DFT results

| crystal | symmetry | theory | remark | energy of formation [eV/atom] |
|---|---|---|---|---|
| HfTaTi2Si4 | Pmmm | PET-MAD-S 1.6 (machine-learned potential) | - | -0.41 |
| Ba3ZrPb2O9 | P-3m1, trigonal | MACE-MPA-0 (machine-learned potential) | - | -2.36 |
| TaWSe2Te2 | P3m1 | PBE+D3(BJ) | - | -0.39 |
| ordered Ta0.5Nb0.5O2 | Pmmm, orthorhombic | r2SCAN+rVV10 | doubtful: it includes the strain energy of another functional's geometry | -2.80 |
| ScGa2AlO6 | R3, rhombohedral | DFT (PBE) | - | -2.49 |
| Mn2CoPdNi12 | I4/mmm, tetragonal | DFT (PBE) | doubtful: it includes the strain energy of another functional's geometry | -0.02 |
| Si2CGe | R3m, rhombohedral | DFT (PBEsol) | - | 0.33 |
| W3TiS6Se2 | Imm2, orthorhombic | PBE+D3(BJ) | - | -0.91 |
| ordered PbZr0.5Ti0.5O3 | P4/mmm, tetragonal | DFT (PBE) | doubtful: it includes the strain energy of another functional's geometry | -2.36 |
| TiNbO4 | Cmmm, orthorhombic | DFT (PBE) | - | -2.81 |
| MgZr2As3Cl | P4/mmm, tetragonal | MACE-MPA-0 (machine-learned potential) | - | -0.93 |
| KLaTi2O6 | P4/mmm, tetragonal | DFT (PBEsol) | - | -3.17 |
| In2BP2As | P3m1, trigonal | r2SCAN meta-GGA | - | 0.04 |
| MoVS2Se2 | P-6m2, hexagonal | PBE+D3(BJ) | - | -0.83 |
| LaScO3 | P3m1, trigonal | DFT (PBEsol) | - | -3.41 |
| WMoS6 | P4mm | DFT (PBE) | doubtful: it includes the strain energy of another functional's geometry | -0.09 |